Computed values

According to DFT (PBEsol), Mo3TiS8 [P-6m2] has a density of states within about 0.4 eV of the Fermi level of 0.143 states/eV per atom.

According to r2SCAN meta-GGA, Ru11Pt [Pmm2] (+0.75% uniaxial strain along [100]) has a density of states within about 0.4 eV of the Fermi level of 0.843 states/eV per atom, an energy relative to the unstrained cell of 1.124 meV/atom and a uniaxial stress, positive in tension of 3.465 GPa.

At the GFN1-xTB (tight binding) level, VSi₅C₆ [P4̄m2] (external pressure of 2.5 GPa) shows a density of states within about 0.4 eV of the Fermi level of 0.379 states/eV per atom.

At the r2SCAN meta-GGA level, Zr₃HfN₄ [P3̄m1] (P3̄m1 chemical order, 25% hetero-pairs) shows a density of states within about 0.4 eV of the Fermi level of 0.251 states/eV per atom.

According to DFT (PBEsol), Ru₂Cu₃NaS₆ [C2/m] ([100]–[010] shear strain: +2.25%) has a density of states within about 0.4 eV of the Fermi level of 0.522 states/eV per atom.

According to optB86b-vdW, PdNiMn₂ [Pmmm] (in the unit cell of Mn₂PtPd) has a density of states within about 0.4 eV of the Fermi level of 0.661 states/eV per atom and a largest spin moment on one atom of 3.675 μB.

At the DFT (PBEsol) level, C36 Laves phase Co₂Ti shows a density of states within about 0.4 eV of the Fermi level of 1.376 states/eV per atom, a spin polarisation near the Fermi level of -10.00 % and a largest spin moment on one atom of 0.383 μB.

According to r2SCAN meta-GGA, Hf₃WO₈ [P2/m] has a density of states within about 0.4 eV of the Fermi level of 0.421 states/eV per atom.